Calculated properties

Within RPBE//rev-vdW-DF2, the reaction CH3F* → CH3* + F* on Al-terminated γ-TiAl(110) (remark: not checked against measurements) is found to have a reaction energy for separately adsorbed reactants and products of -1.62 eV.

Within RPBE//rev-vdW-DF2, the reaction cyclo[C(CF3)CHC(CF3)OSiO]* → SiOC(CF3)(CHC(CF3)(O))* on Rh(211) (remark: not checked against measurements) is found to have a reaction energy for separately adsorbed reactants and products of 0.12 eV.

Within RPBE//r2SCAN+rVV10, the reaction Cl* + H* → HCl(g) (recombinative desorption) with one atom from each of two neighbouring top atoms that aren't dimerised (GeH-Cl and GeH-H) on otherwise H-covered Ge(001)-2×1 with its in-plane lattice constant strained by −3.0% (in-plane supercell area 2.41 nm²) (remark: not checked against measurements) is found to have a ΔE to the non-interacting products (reaction energy) of 0.05 eV, an energy of reaction to the adsorbed products (desorption not included) of 0.13 eV and an energy of desorption of the gaseous product of -0.07 eV.

Within RPBE//r2SCAN+rVV10, the ligand transfer F* + TiCl4 → Cl* + TiFCl3, which hands Cl to a top La atom (originally bonded to 9 F) on LaF3(0001) surface (1.33 nm² slab cell) (remark: not checked against measurements; other bonds change too) is found to have a ΔE_rxn (separated reactants → separated products) of -0.19 eV, a reaction energy with products still adsorbed, relative to the separated reactants of 0.05 eV and a ΔE_des of the gaseous product of -0.25 eV.

Within rev-vdW-DF2, splitting of chemisorbed SiCl2CH2CHCH2 into adsorbed SiClCH2CHCH2 and a chlorine adatom on Si-terminated NiSi2(111) (remark: not checked against measurements) is found to have a reaction energy for separately adsorbed reactants and products of -0.14 eV.

the reaction Ru(tmm)* → Ru(CH2C(CH)CH2)* + H* on Ru(10-11) (tmm: trimethylenemethane) was studied in rev-vdW-DF2 (remark: this method puts whole depositions too far uphill), where its reaction energy for separately adsorbed reactants and products equals -0.27 eV.

Within optB88-vdW//rev-vdW-DF2, the reaction MoOCl4* → MoCl4* + O* on Si-terminated tetragonal MoSi2(112) (remark: this method puts whole depositions too far uphill; the surface itself rearranges) is found to have a reaction energy for separately adsorbed reactants and products of -0.38 eV.

Within rev-vdW-DF2//r2SCAN+rVV10, the reaction [C8H17O3P]H* + RuO4 → [C8H17O3P]ORuO2(OH)* at a full inhibitor layer of octylphosphonic acid (bound by OctPO3H2 + NH2* → PC8H18O3* + NH3; 4.3 per nm²), less one molecule per cell, on amorphous Si3N4 with 4.3 NH2 and 4.3 NH per nm² (1.16 nm² cell) (remark: not checked against measurements; its edge-sharing tetrahedra may be unusually reactive; one patch of a glass that a learned potential made; the reference layer relaxed to a lower form; the slab has a lower form) is found to have a ΔE_rxn (separated reactants → adsorbed products) of -0.91 eV.

Within ωB97M-V//r2SCAN+rVV10, the reaction O-[C3H9Si]* + Hf(OtBu)4 → O-Hf(OtBu)3* + [C3H9Si]OtBu (Hf(OtBu)4 = tetrakis(tert-butoxo)hafnium) at a full inhibitor layer of (dimethylamino)trimethylsilane (bound by SiMe3(NMe2) + H* → SiC3H9* + C2H7N; 2.5 per nm²), less one molecule per cell, on a-HfO2 slab with 6.7 surface OH per nm² (in-plane cell area 1.19 nm²) (remark: not checked against measurements; one patch of a glass that a learned potential made) is found to have a ΔE_rxn (separated reactants → adsorbed products) of -0.97 eV.

Within r2SCAN+rVV10//rev-vdW-DF2, the reaction Mo(N(CH3)2)2(NH3)* → Mo(N(CH3)2)2* + NH3* on Mo/N-terminated β-Mo2N(001) (remark: this method puts whole depositions too far uphill; the program warned about an electronic state) is found to have a reaction energy for separately adsorbed reactants and products of -0.04 eV.

the decomposition of surface-bound CH3C(O)O to surface-bound CH3CO and oxygen adatom on Ir(211) was studied in optB88-vdW//rev-vdW-DF2 (remark: not checked against measurements), where its reaction energy for separately adsorbed reactants and products equals -0.06 eV.

The etch step *MoCl3 + *Cl → MoCl4(g) (the Mo is an adatom, and takes Cl from the terrace) on (110) surface of molybdenum carrying 0.9 Cl per nm² on the terrace (1.12 nm² slab cell) was studied in rev-vdW-DF2//r2SCAN+rVV10 (remark: not checked against measurements; the initial surface has a lower form; the open-shell product is less sure), where its ΔEr for forming the separated products equals 5.91 eV.

The reaction HfCp2Me2 → C12H15Hf* + H* (by C-H scission; HfCp2Me2 = bis(cyclopentadienyl)dimethylhafnium) on clean Cu(111) surface (in-plane cell area 0.88 nm²) was studied in r2SCAN+rVV10 (remark: not checked against measurements), where its annealed-surface reaction energy, separated reactants to adsorbed products equals -0.82 eV.

Within rev-vdW-DF2//r2SCAN+rVV10, the reaction [C4H9S]* + W(CO)6 → [C4H9S]W(CO)5* + CO at a full inhibitor layer of butanethiol (bound by BuSH → C4H9S* + ½ H2; 5.6 per nm²), less one molecule per cell, on clean (100)-oriented TiN surface (in-plane cell area 1.78 nm²) (remark: not checked against measurements; other bonds change too; the reference layer relaxed to a lower form; the separated products may be too high) is found to have a ΔE_rxn (separated reactants → separated products) of 2.10 eV.

Within ωB97M-V//r2SCAN+rVV10, the reaction OH* + Hacac → acac* + H2O (Hacac = acetylacetone (enol)) on a-Ta2O5 slab with 4.7 surface OH per nm² (in-plane cell area 1.27 nm²) (remark: not checked against measurements; one patch of a glass that a learned potential made; the slab has a lower form) is found to have a ΔE_rxn (separated reactants → adsorbed products) of -1.14 eV, a ΔE_rxn (separated reactants → separated products) of -0.95 eV and an energy required to desorb the gaseous product of 0.19 eV.

The reaction Si-H* + Si2Cl6 → Si-Cl* + SiH(SiCl3)Cl2 on Si(100)-2×1:H, with a single H on every dimer atom (in-plane cell area 1.18 nm²) was studied in rev-vdW-DF2//r2SCAN+rVV10 (remark: not checked against measurements), where its ΔE_rxn (separated reactants → adsorbed products) equals -0.38 eV, its ΔE_rxn (separated reactants → separated products) equals -0.01 eV and its energy required to desorb the gaseous product equals 0.37 eV.

Within optB88-vdW//r2SCAN+rVV10, the reaction OMe* + aniline → NHPh* + MeOH on OCH3-covered SiO2(101) in the α-cristobalite phase with an areal density of 4.9 OCH3/nm² (in-plane cell area 1.63 nm²) (remark: not checked against measurements) is found to have a ΔE_rxn (separated reactants → adsorbed products) of -0.23 eV, a ΔE_rxn (separated reactants → separated products) of 0.19 eV and an energy required to desorb the gaseous product of 0.42 eV.

Within r2SCAN+rVV10, the reaction HfCp2Me2 → Hf(C5H5)2Me* + Me* (HfCp2Me2 = bis(cyclopentadienyl)dimethylhafnium) at a full inhibitor layer of trimethoxy(propyl)silane (bound by Si(nPr)(OMe)3 → SiC5H13O2* + CH2O* + ½ H2; 2.0 per nm²) on clean W(110) surface (in-plane cell area 1.48 nm²) (remark: not checked against measurements; a product has no bond to the surface, and might desorb; the inhibitors move aside, over an unknown barrier) is found to have a ΔE_rxn (separated reactants → adsorbed products) of -0.23 eV.

Within RPBE//r2SCAN+rVV10, the etch step *ZrCl + *O + HCl(g) → *ZrCl-Cl + *O-H (HCl splitting its H-Cl bond; once the site has reacted with 1 HCl) on clean monoclinic ZrO2(-111) surface (1.33 nm² slab cell) (remark: not checked against measurements) is found to have a reaction energy referenced to the separated reactants of 0.11 eV.

the bond scission of adsorbed SiH3SiH2SiH2 that gives SiH2SiH2* and SiH3* on the Si-terminated (111) surface of CoSi2 was studied in optB88-vdW//rev-vdW-DF2 (remark: not checked against measurements; a pose with a barely broken bond is lower; a bond is so stretched that an adsorbate may be little more than its pieces), where its reaction energy for separately adsorbed reactants and products equals -1.12 eV.

the reaction Ti(CH3NCH2)(N(CH3)2)Cl2* → Ti(N(CH3)2)Cl2* + CH3NCH2* on Si/Ti-terminated C54-TiSi2(131) (axes a < b < c) was studied in optB88-vdW//rev-vdW-DF2 (remark: this method puts whole depositions too far uphill), where its reaction energy for separately adsorbed reactants and products equals -0.75 eV.

Within r2SCAN on r2SCAN+rVV10 geometries, the reaction Si-N + NH3 → Si-NH2 + H-N of one molecule with one Si-N bond in hydrogenated amorphous silicon carbon nitride (SiCN:H) with 39 at.% H (model composition Si36N22C28H54) (attack on Si (linked to 3 N, 1 C) with N leaving (linked to 1 H, 2 Si, at 118° and 128° to the breaking bond), for one representative linkage of 1.72 Å) (remark: the same calculation in r2SCAN+rVV10 missed its lab check on reaction energies; the glass is a bond-switching model; other bonds change too) is found to have an E(product) − E(empty glass) − E(free molecule) of 0.98 eV.

The reaction Ge-S + HF → Ge-F + H-S of one molecule with one Ge-S bond in amorphous GeS2 (at one 2.14 Å bond picked for a low product, with the attacked Ge bonded to 3 S, and the leaving S to 2 Ge at an angle of 100° to the bond) was studied in r2SCAN on r2SCAN+rVV10 geometries (remark: the same calculation in r2SCAN+rVV10 missed its lab check on reaction energies; a learned potential made the glass; the molecule splits at another bond first; the attacked bond doesn't fully break), where its E(product) − E(empty glass) − E(free molecule) equals -0.71 eV.

Within rev-vdW-DF2//r2SCAN+rVV10, the reaction SiCl2(g) → SiCl2* (addition to dangling bonds; the Si atom bridges the two sites) at an atom of a step's edge and a top atom bonded to it (bare C and bare Si) on stepped 4H-SiC(0001) surface with bilayer steps, H-terminated except at the reaction site (in-plane supercell area 2.62 nm²) (remark: not checked against measurements) is found to have an energy of reaction, from isolated reactants to product of -1.99 eV.

AlH(N(CH3)3)* → AlH* + N(CH3)3* on Al/Ni-terminated NiAl(110) was studied in optB88-vdW//rev-vdW-DF2 (remark: this method puts whole depositions too far uphill), where its reaction energy for separately adsorbed reactants and products equals 0.04 eV.

the surface reaction AlI* + H* = Al* + HI* on the Al/Ir-terminated (110) facet of IrAl was studied in r2SCAN+rVV10//rev-vdW-DF2 (remark: this method puts whole depositions too far uphill), where its reaction energy for separately adsorbed reactants and products equals 2.21 eV.

Within rev-vdW-DF2//r2SCAN+rVV10, the reaction GeCl2(g) → GeCl2* (addition to dangling bonds; the Ge atom bridges the two sites) at the two atoms of one dimer (bare Ge and bare Ge) on otherwise Cl-covered Si(001)-2×1 (2.36 nm² cell) (remark: not checked against measurements) is found to have an energy of reaction, from isolated reactants to product of -0.79 eV.

the reaction Co(tmeda)(C2H4)Cl* → Co(tmeda)Cl* + C2H4* on Al/Co-terminated CoAl(110) (tmeda: tetramethylethylenediamine) was studied in rev-vdW-DF2 (remark: this method puts whole depositions too far uphill; a pose with a barely broken bond is lower), where its reaction energy for separately adsorbed reactants and products equals -0.56 eV.